Computed values

According to HSE06 hybrid DFT, rhombohedral ZnInAl₃As₄Se (space group R3m) has an energy of formation of -0.6 eV/atom. At the r2SCAN meta-GGA level, rhombohedral BaNd₃CuTe₄ (space group R3m) shows an energy of formation of -1.4 eV/atom. At the r2SCAN meta-GGA level, tetragonal IrZnGa₂ (space group P4₂/mnm) shows an energy of formation of -0.4 eV/atom. When BeCO3 (phase not stated) is measured, the formation enthalpy is -234.6 kcal/mol (298 K). According to r2SCAN meta-GGA, rhombohedral beryllium carbonate (space group R3̄c) has an energy of formation of -1.8 eV/atom.